Computed values

r²SCAN run on baddeleyite-type scandium oxide fluoride finished: net magnetic moment μ = 0.0 μB/atom